crystal	case	functional	shortest bond from adsorbate Si to surface Pd [Å]
SiH2Cl2 on clean Pd(111)	coverage 0.95 per nm², reacted: split into SiCl2 (on Pd) and 2 × H (on Pd), 2 Si-H bonds opened	rev-vdW-DF2	2.27